First-principles data

Calculations on the reaction HCl* → Cl* + H* on Si-terminated MnP-type RhSi(011) (axes b < a < c) precovered with 15.2 F per nm² (1.58 nm² cell) with rev-vdW-DF2 (remark: this method missed its lab check on clean surfaces' barriers; the surface itself rearranges; the layer rearranges into a lower form than its reference; an adsorbed state may be short-lived; the layer has a lower arrangement that the search missed; may include a further rebuilding of the surface; the layer is metastable; only an estimate, as no saddle converged; a reactant or product has no intact minimum) yield a reverse activation barrier from the separately adsorbed products of 0.74 eV.